Th2Ni5Rh5 (Pmmm), (011) surface by the study of adsorption in HSE06 (starting from r2SCAN's structures) => adsorption energy E_ads of N at the HSE06 level -0.38 eV, adsorption energy E_ads of O at the HSE06 level -1.53 eV, E_ads(N) − E_ads(O) (HSE06) 1.152 eV
Hf5ZrN6 (hafnium zirconium nitride) (P3m1), (10-10)-oriented surface by the study of adsorption in HSE06 (starting from r2SCAN's structures) => adsorption energy E_ads of N at the HSE06 level -0.96 eV
CuSn2Sb3 (Cc), (11-1) surface by the study of adsorption in HSE06 (starting from r2SCAN's structures) (remark: on one of two sides that nearly tie; at this coverage) => adsorption energy E_ads of N at the HSE06 level 1.73 eV
intermetallic SrIrIn2 (010) (Cmcm), slab: large by the study of adsorption in HSE06 (starting from r2SCAN's structures) => adsorption energy E_ads of N at the HSE06 level 0.87 eV, adsorption energy E_ads of O at the HSE06 level -0.61 eV, E_ads(N) − E_ads(O) (HSE06) 1.48 eV